{"formula": "electron-induced dipolar dissociation of gaseous InClI2 into I⁻ and InClI⁺", "xc": "ωB97M-V//ωB97X-D3(BJ)", "remark": "not checked against measurements", "thermochemical threshold at 0 K [eV]": 7.31}
{"formula": "gas-phase dissociative ionization e⁻ + SiMe2(OSiH3) → SiMe2 + SiH3O⁺ (rearranged) + 2 e⁻", "xc": "B2GP-PLYP-D3(BJ)//ωB97X-D3(BJ)", "remark": "not checked against measurements", "thermochemical threshold at 0 K [eV]": 10.78}
{"formula": "F⁻ + CF3CFCF2CF3⁺ (rearranged) ion-pair channel of gas-phase C4F10 under electron impact", "case": "parent molecule: decafluorobutane", "xc": "ωB97M-V//ωB97X-D3(BJ)", "remark": "not checked against measurements", "thermochemical threshold at 0 K [eV]": 10.94}
{"formula": "gas-phase dissociative ionization e⁻ + TiCl(OMe)3 → TiCl(OMe)2⁺ + OCH3 + 2 e⁻", "xc": "ωB97M-V//ωB97X-D3(BJ)", "remark": "not checked against measurements", "thermochemical threshold at 0 K [eV]": 11.32}
{"formula": "gas-phase ion-pair formation e⁻ + Et2S → CH3CH2SCH2CH2⁺ (rearranged) + H⁻ + e⁻", "case": "parent molecule: diethyl sulfide", "xc": "B2GP-PLYP-D3(BJ)//ωB97X-D3(BJ)", "remark": "not checked against measurements", "thermochemical threshold at 0 K [eV]": 9.78}
{"formula": "the gas-phase ion-pair formation e⁻ + MnH(CO)2 → Mn(CO)2⁺ + H⁻ + e⁻", "xc": "ωB97M-V//ωB97X-D3(BJ)", "remark": "not checked against measurements; a ground state's spin is unsure", "thermochemical threshold at 0 K [eV]": 8.13}
{"formula": "the gas-phase dissociative ionization e⁻ + RuOF4 → RuOF3 + F⁺ + 2 e⁻", "xc": "B2GP-PLYP-D3(BJ)//ωB97X-D3(BJ)", "remark": "not checked against measurements", "thermochemical threshold at 0 K [eV]": 20.49}
{"formula": "the gas-phase ion-pair formation e⁻ + Zn(OH) → Zn⁺ + OH⁻ + e⁻", "xc": "B2GP-PLYP-D3(BJ)//ωB97X-D3(BJ)", "remark": "not checked against measurements", "thermochemical threshold at 0 K [eV]": 9.35}